r2SCAN predicts that a (110) slab of Cu4NiPd (P4/mmm) (film 9.4 angstroms in thickness) has a mean distance to the closest neighbouring atom of 2.446 Å, a film thickness measured between the outermost atomic centers of 7.930 Å and a shortest nearest-neighbor distance of 2.372 Å.

r2SCAN predicts that the (010) surface of MgY3Ir2RhZn2 (Amm2) (6.2 Å film) has a mean distance to the closest neighbouring atom of 2.686 Å, a film thickness measured between the outermost atomic centers of 4.917 Å and a shortest nearest-neighbor distance of 2.604 Å.

r2SCAN predicts that a (110) slab of CoFe3Pt4 (P4/mmm) (film 3.8 angstroms in thickness) has a mean distance to the closest neighbouring atom of 2.603 Å, a film thickness measured between the outermost atomic centers of 1.965 Å and a shortest nearest-neighbor distance of 2.543 Å.

r2SCAN predicts that the (110) surface of InSn (I41/amd) (5.1 Å film) has a mean distance to the closest neighbouring atom of 3.206 Å, a film thickness measured between the outermost atomic centers of 3.679 Å and a shortest nearest-neighbor distance of 3.149 Å.

r2SCAN gives a (100) slab of Mg3Se4Sn (I-42m) (film 6.1 angstroms in thickness) a mean distance to the closest neighbouring atom of 2.570 Å, a film thickness measured between the outermost atomic centers of 4.117 Å and a shortest nearest-neighbor distance of 2.541 Å.

PBEsol gives a (0001) film of Mg2Sc3Pd4 (about 9 Å thick (on the ordered crystal's own axes), with Hf for the outermost Sc) a mean distance to the closest neighbouring atom of 2.674 Å, a height difference Δz between the highest and lowest atoms of 7.079 Å and a minimum distance d_min from a substitution site to any atom in the rest of the slab of 2.574 Å.

r2SCAN gives a (110) slab of Ca2O8SnTi2 (C2/m) (film 5.3 angstroms in thickness) a mean distance to the closest neighbouring atom of 1.905 Å, a film thickness measured between the outermost atomic centers of 5.065 Å and a shortest nearest-neighbor distance of 1.711 Å.

r2SCAN gives a (10-11) slab of Co2FeNi2 (R-3m) (film 8.5 angstroms in thickness) a mean distance to the closest neighbouring atom of 2.417 Å, a film thickness measured between the outermost atomic centers of 7.825 Å and a shortest nearest-neighbor distance of 2.378 Å.

PBEsol gives a (10-10) slab of Al2Ir3Mn (P-3m1) (film 11.0 angstroms in thickness) a mean distance to the closest neighbouring atom of 2.508 Å, a film thickness measured between the outermost atomic centers of 9.681 Å and a shortest nearest-neighbor distance of 2.397 Å.

HSE06 gives a (100) slab of ordered Ga0.6Al0.4P (C2) (film 17.2 angstroms in thickness) a mean distance to the closest neighbouring atom of 2.355 Å, a film thickness measured between the outermost atomic centers of 16.79 Å and a shortest nearest-neighbor distance of 2.278 Å.

PBEsol gives a (11-20) slab of Br3InSn (R3c) (film 8.0 angstroms in thickness) a mean distance to the closest neighbouring atom of 2.784 Å, a film thickness measured between the outermost atomic centers of 6.567 Å and a shortest nearest-neighbor distance of 2.635 Å.

PBEsol predicts that the (100) surface of In4AlP4As (I-4m2) (4.1 Å film) has a mean distance to the closest neighbouring atom of 2.446 Å, a film thickness measured between the outermost atomic centers of 3.268 Å and a shortest nearest-neighbor distance of 2.288 Å.

HSE06 gives a (001) slab of Au2PRbSe4 (I222) (film 13.1 angstroms in thickness) a mean distance to the closest neighbouring atom of 2.455 Å, a film thickness measured between the outermost atomic centers of 12.04 Å and a shortest nearest-neighbor distance of 2.225 Å.

HSE06 predicts that a (110) slab of Cs2F6RbSc (Fm-3m) (film 6.6 angstroms in thickness) has a mean distance to the closest neighbouring atom of 2.268 Å, a film thickness measured between the outermost atomic centers of 5.216 Å and a shortest nearest-neighbor distance of 1.973 Å.

r2SCAN+D3(BJ) gives a sheet of ZnIn2Se4 (P3m1) (1 layer) a mean distance to the closest neighbouring atom of 2.542 Å, a height difference Δz between the highest and lowest atoms of 9.977 Å and a cell length a of 4.039 Å.

r2SCAN predicts that a (11-20) slab of As2CoHfY (P63mc) (film 8.0 angstroms in thickness) has a mean distance to the closest neighbouring atom of 2.508 Å, a film thickness measured between the outermost atomic centers of 6.535 Å and a shortest nearest-neighbor distance of 2.323 Å.